the reactant complex of the gas-phase ligand exchange Sc(CH3)2Cl + Al(CH3)3 → Sc(CH3)3 + Al(CH3)2Cl, singlet | PBE0-D3(BJ)//ωB97X-D3(BJ) (remark: not checked against measurements) | enthalpy at 298 K relative to the separated reactants: -177.9 kJ/mol
reactant complex of the gas-phase oxidative addition Cu(hfac) + H2O → CuH(hfac)(OH), singlet; hfac: hexafluoroacetylacetonate | r²SCAN-D4//ωB97X-D3(BJ) (remark: not checked against measurements) | enthalpy at 298 K relative to the separated reactants: -90.9 kJ/mol